crystal	space group	system	functional	remark	result	experiment
Si(100)-(2×1), with one H on each dimer atom	-	band of the bend of SiH bonded to three Si (4 modes per cell) at the reacting site before the step Si-H* + HfI4 → Si-HfI3* + HI, 1.2 nm² cell	PBEsol	-	harmonic wavenumber (intensity-weighted mean) 583 cm-1	-
ZrCl4 adsorbed on bare rutile TiO2(110)	-	coverage 0.87 per nm², intact	r2SCAN+rVV10	at best metastable, as a reacted form is lower in r2SCAN+rVV10	shortest bond from adsorbate Cl to surface Ti 2.42 Å; shortest bond from adsorbate Zr to surface O 2.10 Å; largest change in Zr-Cl bond length on adsorption 0.355 Å	-
alpha-Al2O3	R-3c	F on O's site next to a vacancy of Al, in its lowest form at each charge	HSE06	its two charges lie on unlike sites or axes; not checked against measurements	transition level above valence band (-1/-2) 1.73 eV; pressure coefficient of the transition level's height above the valence band (-1/-2) 5 meV/GPa; pressure coefficient of the transition level's depth below the conduction band (-1/-2) 46 meV/GPa	-
non-crystalline In-Ga oxide of metal composition In:Ga = 3:1	-	O atom (neighbours Ga at 1.91 Å (which has 4 O), Ga at 1.98 Å (4 O), In at 2.23 Å (5 O), In at 2.27 Å (5 O)), melt-quench model no. 1, without defects, 1 eV smearing, energy calibration from the experimental ZnO peak position	LAK with a full core hole on r2SCAN geometries	not checked against measurements; a learned potential made the glass	peak cross-section of the O K-edge absorption (1st of 2 peaks) 1.19 Mb; peak cross-section of the O K-edge absorption (2nd of 2 peaks) 0.82 Mb	-
bare monoclinic ZrO2(-111)	-	surface O atom (bonded to 3 Zr, and to Hf of the adsorbate; 0.2 Å below the adsorbate-free surface's top heavy atom) beside the adsorbed product of the step HfCl4 → HfCl3* + Cl*, coverage 0.75 per nm²	r2SCAN+rVV10	the product may have lower forms	shortest bond length O-Zr 2.15 Å; longest bond length O-Zr 2.55 Å; bond length O-Hf (to the adsorbate) 2.01 Å	-
Al(001)/P4mm-BaTiO$_3$(001)/Al(001) junction in short circuit	-	17 cation planes thick, ending in BaO, fcc Al strained to fit the film, abrupt single-domain model	LDA on r2SCAN+rVV10 geometries	not checked against measurements; an electrode reconstructed; sensitive to spin; carriers spilled into the film in r2SCAN+rVV10, so barriers and fields reflect a pinned band edge, not the interface; rough, as the potential in the film isn't linear	out-of-plane electric field in the film (negative if it opposes the polarization) 0.0 MV/cm	-
Ag at the fcc Cu Σ19(331)[1$\bar{1}$0] symmetric tilt grain boundary	-	solute at the most compressed Cu site of the GB, 1 atom per 1.11 nm²	r2SCAN	this method missed its lab check	segregation energy from a substitutional site in bulk Cu (negative if bound) 0.18 eV	-
GaInZnO$_4$	R3m	$\mathrm{Sb_{In}}$, ordered structure, charge state +2, phonon-carrier scattering neglected, defect concentration 1×10²⁰ cm⁻³, directionally averaged	PBEsol (partly with r2SCAN force constants) + T-matrix and Boltzmann transport	the same calculation in r2SCAN missed its lab check on dopants that give free carriers; the real, disordered material conducts heat much less well	lattice thermal conductivity at 300 K (with only the defect's mass change) 23.2 W/(m K)	-
gaseous acetylacetone (enol) (Hacac)	-	O atom (bonded to C; accepting an H bond from O), in the isolated-molecule limit	HSE06 ΔSCF on r2SCAN+rVV10 geometries	-	core-level O 1s binding energy (from the vacuum level, calibrated to one measured line) 537.19 eV; core-level O 1s binding-energy shift (relative to O bonded to 2 H in gaseous H2O) -2.71 eV	-
the aqueous cleavage of the Si-N bond of SiH3-NHSiH3 (a cluster model of hydrogen-rich nitride or polysilazane) by water	-	3 further explicit waters, in pure water, associative path	ωB97M-V/C-PCM//B3LYP-D4	this method missed its lab check	Gibbs energy of the reactant complex relative to the separated reactants (25 °C) 28.7 kJ/mol; Gibbs energy of the first transition state relative to the separated reactants (Si-O forms and 4 H transfers, 25 °C) 102.5 kJ/mol; Gibbs energy of the first intermediate relative to the separated reactants (adduct, 25 °C) 7.4 kJ/mol; Gibbs energy of the second transition state relative to the separated reactants (Si-O forms, 25 °C) 90.9 kJ/mol; Gibbs energy of the second intermediate relative to the separated reactants (adduct, 25 °C) 74.3 kJ/mol; Gibbs energy of the product complex relative to the separated reactants (25 °C) -0.6 kJ/mol	-
m-Hf$_{0.5}$Zr$_{0.5}$O$_2$ (111) slab in vacuum (P21/c, 5 cation layers)	-	hafnium and zirconium occupying alternate planes, 3 NH$_3$ added to each face of the 49 Å² cell	LDA on r2SCAN+rVV10 geometries	not checked against measurements; sensitive to the arrangement of H	magnitude of the difference between its faces' vacuum levels 0.55 eV	-
gaseous AlCl(OMe)	-	name: chloro(methoxo)aluminium	ωB97X-D3(BJ)	-	Al-Cl distance 2.115 Å; Al-O distance 1.682 Å; Cl-Al-O angle 118 degrees	-
gaseous Ga(OSiH3)	-	name: (siloxo)gallium	PBE0-D3(BJ)//ωB97X-D3(BJ)	not checked against measurements; more diffuse functions might bind the anion more; the ion is at best metastable	adiabatic electron affinity 0.07 eV; anion vertical detachment energy 0.24 eV	-
β-Si$_3$N$_4$	-	nearest-neighbor $\mathrm{Si_{N}}$–$\mathrm{V_{N}}$ pair, defect charge +2, 3-fold N site (N–Si 1.73–1.74 Å) and 3-fold N site (N–Si 1.73 Å)	r2SCAN	such values missed their lab check	initial-state N 1s binding-energy shift from the perfect crystal (one atom 1.9 Å from the defect's centre) 2.91 eV; initial-state N 1s binding-energy shift from the perfect crystal (one atom 2.7 Å from the defect's centre, the lower in value of 2 sorts there) 0.80 eV; initial-state N 1s binding-energy shift from the perfect crystal (one atom 2.7 Å from the defect's centre, the higher in value of 2 sorts there) 1.06 eV; initial-state N 1s binding-energy shift from the perfect crystal (one atom 3.0 Å from the defect's centre) 1.00 eV; initial-state N 1s binding-energy shift from the perfect crystal (mean over 2 atoms 3.5 Å from the defect's centre, the lower in value of 2 sorts there) 0.80 eV; initial-state N 1s binding-energy shift from the perfect crystal (one atom 3.5 Å from the defect's centre, the higher in value of 2 sorts there) 1.10 eV	-
tetragonal (P42/nmc) HfO2 with Si on 3.12% of the cation sites and uncompensated vacancies on 1.56% of the O sites	-	stress-free, one quasi-random Hf31SiO63 cell	HSE06 on r2SCAN+rVV10 geometries	the same calculation in r2SCAN+rVV10 missed its lab check	energy relative to the polar Pca21 phase 33.3 meV per formula unit	-
NbS	P$\bar{6}$m2	-	PBEsol	-	lattice constant a 3.2664 Å; lattice constant c 3.2846 Å	a = 3.32, c = 3.23 Å (WC type, S-poor, in equilibrium with Nb, X-ray powder diffraction)